Computed values

Task: estimate the PBEsol result for Mo2Ru4CuAl (R-3m) (remark: without LO-TO splitting).
Answer: maximum zone-center phonon frequency (no LO-TO splitting) 346 cm⁻¹

Task: estimate the PBEsol result for the (11-20) surface of CrV2MoN4 (P3m1) (4.1 Å thick).
Answer: work function φ 4.13 eV